the gas-phase dissociative electron attachment e⁻ + SiH(NCO) → Si(NCO)⁻ + H
functional: PBE0-D3(BJ)//ωB97X-D3(BJ)
remark: not checked against measurements
thermochemical threshold energy at 0 K: 1.59 eV

AlN (F4̄3m, cubic), P substituting for N at an intrinsic stacking fault (ISF) on (111), net charge 0, measured from its energy on the bulk site
functional: PBEsol on rescaled r²SCAN geometries (VASP)
remark: not checked against measurements
site energy (0.3 Å from the fault's middle towards the anion face, in hexagonal stacking): 0.210 eV
site energy (2.2 Å from the fault's middle towards the cation face, in hexagonal stacking): 0.122 eV
site energy (4.7 Å from the fault's middle towards the cation face, in cubic stacking): -0.043 eV

bare W(110), F atom (bonded to 2 W of the surface; one of 2 alike) of reacted F2 (split into 2 × F (on W)), coverage 0.88 per nm²
functional: r²SCAN ΔSCF on r²SCAN+rVV10 geometries
remark: not checked against measurements; other products may be lower
core-level F 1s binding-energy shift (relative to F bonded to F in gaseous F2, after adding the adsorbate-free surface's work function): -7.45 eV
initial-state part of the F 1s shift (relative to F bonded to F in gaseous F2, after adding the adsorbate-free surface's work function): -2.51 eV
final-state (screening) part of the F 1s shift (relative to F bonded to F in gaseous F2, after adding the adsorbate-free surface's work function): -4.94 eV

amorphous SiO2 with 4.1 OH per nm², O atom (in a molecule with no bond to the surface; bonded to C; accepting an H bond from O) of intact adsorbed CF3COOH, coverage 0.69 per nm²
functional: HSE06 ΔSCF on r²SCAN+rVV10 geometries
remark: its lab check passed, but had no case like this; one small patch, and a learned potential made the glass; the surface is metastable, as it has a lower form
core-level O 1s binding energy (from the vacuum level of the adsorbate-free surface, calibrated to one measured line): 538.78 eV
core-level O 1s binding-energy shift (relative to the substrate's own line): 0.61 eV

alpha-BeO, boron-on-beryllium substitution (B_Be), q = -1, with off-site relaxation of the boron atom
functional: HSE06
on-site force constant of B (softest direction): 23.7 eV/Å²
on-site force constant of B (intermediate direction): 27.6 eV/Å²
on-site force constant of B (stiffest direction): 32.1 eV/Å²

Mo (Im3̄m, cubic), pulled along [100] under a steady isostatic pressure of 4 GPa, otherwise free to deform, stress and strain zeroed after pressurization
functional: RPBE
remark: not checked against measurements
ideal tensile strength (first peak of the true stress): 28.5 GPa
engineering tensile strain at the peak stress: 12.5 %

gaseous GeH3(OH), name: hydroxygermane
functional: ωB97X-D3(BJ)
largest H-Ge-O angle: 110 degrees

the reaction Al(C2H5)(EtCp)* → Al(C2H5)* + (EtCp)* on Al/Co-terminated CoAl(110)
functional: harmonic transition-state theory on r²SCAN+rVV10//rev-vdW-DF2
remark: the same calculation in rev-vdW-DF2 missed its lab check on barriers; the saddle has no imaginary mode on a rigid slab; the energy of spin polarization is rev-vdW-DF2's; the slab's lower magnetic state isn't used
log10 of the backward rate constant in s⁻¹ (300 °C, per site at unit coverages): 8.5

gas-phase reaction SnCp2 + H2O → SnCp(OH) + CpH
functional: ωB97M-V//PBE0-D3(BJ)
remark: not checked against measurements; the barrier from the reactants' complex may be much higher
activation enthalpy at 298 K (one step, from separated reactants): 45.3 kJ/mol
Gibbs energy of activation at 298 K and 1 bar (one step, from separated reactants): 87 kJ/mol
Gibbs energy of activation at 500 K and 1 bar (one step, from separated reactants): 117 kJ/mol
Gibbs energy of activation at 700 K and 1 bar (one step, from separated reactants): 146 kJ/mol

amorphous HfO₂ with 6.7 OH/nm², reaction O-H* + Ti(NMe2)4 → O-Ti(NMe2)3* + HNMe2 (Ti(NMe2)4 = tetrakis(dimethylamido)titanium), cell footprint 1.19 nm², gas pressure set to 10 Pa
functional: transition-state theory on optB88-vdW//r²SCAN+rVV10
remark: r2SCAN+rVV10 missed its lab check on sticking probabilities; one patch of a glass that a learned potential made; other bonds change too
log10 of the reverse rate constant in s⁻¹ (250 °C): 7.3
log10 of the reaction probability per collision (250 °C): 0.0

low-density amorphous structure of InGaZnO₄ at 5.53 grams per cubic centimetre, Zn atom (bonded to 5 O; to 4 O without the defect; 3.63 Å from the defect) at interstitial H (charge -1; as H on metal; nearest metals Zn at 1.7 Å, Ga at 1.8 Å, Zn at 2.2 Å, Ga at 2.9 Å and Ga at 3.1 Å)
functional: HSE06 on r²SCAN geometries
remark: such values missed their lab check; a learned potential made the glass; usually not the lowest form at this charge
quadrupole coupling C_Q of ⁶⁷Zn: -26.2 MHz

bare Ru(0001) surface, reaction HfCp(NMe2)3 → C11H22HfN3* + H* (by C-H scission; HfCp(NMe2)3 = (cyclopentadienyl)tris(dimethylamido)hafnium) at a full inhibitor layer of thiophene (bound by thiophene → C4H4S*; 2.5 per nm²), cell footprint 1.57 nm², gas pressure set to 10 Pa
functional: transition-state theory on optB88-vdW//r²SCAN+rVV10
remark: not checked against measurements; with estimated vibrations
Arrhenius activation energy of the reaction from the adsorbed state (250 °C): 0.66 eV
log10 of the rate constant of the reaction from the adsorbed state in s⁻¹ (250 °C): 2.0
log10 of the reverse rate constant in s⁻¹ (250 °C): 12.6
log10 of the reaction probability per collision (250 °C): -7.6

CH₄_ads → CH₃_ads + H_ads on aluminum-terminated RuAl(100)
functional: harmonic transition-state theory on r²SCAN+rVV10//rev-vdW-DF2
remark: the same calculation in rev-vdW-DF2 missed its lab check on barriers
log10 of the forward rate constant in s⁻¹ (200 °C): -4.5
log10 of the forward rate constant in s⁻¹ (300 °C): -1.9
log10 of the forward rate constant in s⁻¹ (400 °C): -0.1
log10 of the backward rate constant in s⁻¹ (300 °C, per site at unit coverages): 1.5
log10 of the reaction probability per collision from the gas (300 °C): -13.3

cleavage of the HfCl₃–GeH₃ bond in gas-phase Hf(GeH₃)Cl₃
functional: PBE0-D3(BJ)//ωB97X-D3(BJ)
remark: not checked against measurements
bond dissociation energy at 0 K: 2.62 eV

wurtzite GaN (P63mc), Si on N's site, charge 0, spin 1/2, about C1 symmetry, nucleus: Ga with 3 N at 1.93 to 1.96 Å and 1 Si at 2.23 Å, 2.23 Å from the atom with the most spin
functional: PBEsol on HSE06 geometries
quadrupole coupling eQVzz/h of ⁶⁹Ga: 12.3 MHz
net spin on the atom (in its Voronoi cell): 0.037 electrons

amorphous oxide of In and Ga in the atomic ratio 1:1, O atom (bonded to 2 In and 2 Ga at 1.88 to 2.23 Å), pristine, quenched model 2
functional: LAK on r²SCAN geometries
remark: such values missed their lab check; a learned potential made the glass
quadrupole coupling C_Q of ¹⁷O: -1.76 MHz